First-principles data

formula & case & method & remark & result \\
\hline
bare Cu(111) & reaction [C3H7O]* + Hf(NMe2)4 → NMe2* + [C3H7O]Hf(NMe2)3 (Hf(NMe2)4 = tetrakis(dimethylamido)hafnium) at a full inhibitor layer of isopropanol (bound by iPrOH → C3H7O* + ½ H2; 3.4 per nm²), 1.48 nm² cell & optB88-vdW//r2SCAN+rVV10 & not checked against measurements; from a constrained structure, not a true saddle & energy of the transition state with respect to the separated reactants -0.08 eV; activation energy Ea referenced to the adsorbed state 0.75 eV \\
clean (0001) surface of ruthenium & reaction HfCp2Me2 → C12H15Hf* + H* (by C-H scission; HfCp2Me2 = bis(cyclopentadienyl)dimethylhafnium) at a full inhibitor layer of butanethiol (bound by BuSH → C4H9S* + ½ H2; 5.7 per nm²), less one molecule per cell,, lateral cell area: 1.57 nm² & rev-vdW-DF2//r2SCAN+rVV10 & not checked against measurements; an unconfirmed saddle; the inhibitors move aside, over an unknown barrier & energy of the transition state with respect to the separated reactants 1.54 eV; activation energy Ea referenced to the adsorbed state 2.15 eV; change in transition-state energy on inhibition, inhibited minus uninhibited, most favourable site on each surface 2.57 eV \\
clean TiN(100) surface & reaction Mo(cht)(CO)3 → Mo(cht)(CO)2* + CO* (and then CO leaves to the gas; Mo(cht)(CO)3 = tricarbonyl(cycloheptatriene)molybdenum) at a full inhibitor layer of pyridine (bound by pyridine → C5H4N* + ½ H2; 4.5 per nm²), less one molecule per cell,, lateral cell area: 1.78 nm² & r2SCAN+rVV10 & not checked against measurements; a spectator ligand has slipped on or left its metal; an unconfirmed saddle & energy of the transition state with respect to the separated reactants 1.16 eV; change in transition-state energy on inhibition, inhibited minus uninhibited, most favourable site on each surface 2.22 eV \\
hydroxylated m-HfO₂(1̄11) (2.3 terminal OH/nm², 2.3 bridging OH/nm²) & reaction Hf(NMe2)4 → Hf(NMe2)3* + NMe2* (Hf(NMe2)4 = tetrakis(dimethylamido)hafnium) at a full inhibitor layer of aniline (bound by aniline + OH* → C6H6N* + H2O; 4.6 per nm²), lateral cell area: 1.31 nm² & HSE06-D3(BJ)//r2SCAN+rVV10 & not checked against measurements; from a constrained structure, not a true saddle; the inhibitors move aside, over an unknown barrier & energy of the transition state with respect to the separated reactants 11.69 eV; activation energy Ea referenced to the adsorbed state 12.38 eV; change in transition-state energy on inhibition, inhibited minus uninhibited, most favourable site on each surface 14.04 eV \\